GGA-PBEsol predicts that an arsenic-for-silicon substitution (site 1 of 2) in Si<sub>4</sub>TaTi<sub>3</sub> [Pmmm, No. 47] (1 of 16 replaced) has a mean density of states in a window of roughly ±0.4 eV centred on E<sub>F</sub> of 0.593 states/eV per atom.
GGA-PBE predicts that Al<sub>2</sub>Co<sub>2</sub>Ga [P3m1, No. 156] has a mean density of states in a window of roughly ±0.2 eV centred on E<sub>F</sub> of 0.790 states/eV per atom.
PBE+D3(BJ) predicts that BrC<sub>2</sub>IY<sub>2</sub> [Cm, No. 8] has a mean atomic volume of 22.5 Å^3/atom.
GGA-PBE predicts that As<sub>2</sub>B<sub>6</sub>PSb<sub>3</sub> [P31m, No. 157] has a crystal density of 5.368 g/cm³, a mean NN distance of 2.084 Å, a unit-cell parameter a of 6.110 Å, a c lattice constant of 5.847 Å, an average distance d<sub>avg</sub> from P to the 4 nearest atoms of 2.024 Å and an average distance d<sub>avg</sub> from As to the 4 nearest atoms of 2.161 Å.
PET-OMAD-S+D3(BJ) (machine-learned potential) gives a sheet of HfSSe [P2/m] (3 layers) a cleaving energy of 0.73 J/m².
rev-vdW-DF2 gives a nanosheet of GeSe<sub>2</sub>Sn [Pmc2<sub>1</sub>, No. 26] (2L) a mean NN distance of 2.631 Å, a z<sub>max</sub> − z<sub>min</sub> of the atomic positions of 8.449 Å and a mean layer spacing of 5.638 Å.
r²SCAN predicts that Hg<sub>4</sub>Te<sub>5</sub>Zn [R3m, No. 160] has a unit-cell parameter a of 4.585 Å, a c lattice constant of 56.24 Å, a crystal density of 7.325 g/cm³, a mean NN distance of 2.787 Å and a minimum atomic pair distance r<sub>min</sub> of 2.653 Å.
r²SCAN predicts that the (11-20) surface of Ga2CO [P3m1] (10.0 Å film) (remark: doubtful) has a mean density of states in a window of roughly ±0.2 eV centred on E<sub>F</sub> of 0.064 states/eV per atom.
GGA-PBEsol gives Be<sub>4</sub>SeTe<sub>3</sub> [P-43m, No. 215] a relative permittivity ε<sub>r</sub> (electronic contribution, averaged over directions) of 7.314, a n<sub>∞</sub> (orientational average) of 2.704 and a birefringence (n<sub>e</sub> − n<sub>o</sub>) of 0.000.
PBEsol+D3 gives the (11-20) face of CdO<sub>4</sub>Zn<sub>3</sub> [P3m1, No. 156] (8.4 Å thick layer) (remark: doubtful: it includes the strain energy of another functional's geometry) a surface energy σ of 1.26 J/m².
Stillinger-Weber (force field) predicts that SSe<sub>3</sub>Zn<sub>4</sub> [Cm, No. 8] has a mean atomic volume of 22.1 Å^3/atom.
HSE06@PBE gives the (110) surface of KF [Fm-3m] (7.5 Å film) a CBM depth below vacuum of 0.77 eV.